DFT results

formula	space group	system	functional	remark	heat of formation [eV atom⁻¹]
MgS$_{3}$Sn	R-3, no. 148	-	BEEF-vdW	doubtful: it includes the strain energy of another functional's geometry	-0.8
NbPd$_{3}$Pt$_{5}$	Imm2, no. 44	-	BLYP	doubtful: it includes the strain energy of another functional's geometry	-0.3
N$_{2}$TaY	P3m1, no. 156	P3m1 ordered phase, 25% dissimilar pairs	SCAN+rVV10	doubtful: it includes the strain energy of another functional's geometry	-1.5
PtW$_{8}$	I4/mmm, no. 139	-	BLYP	doubtful: it includes the strain energy of another functional's geometry	0.1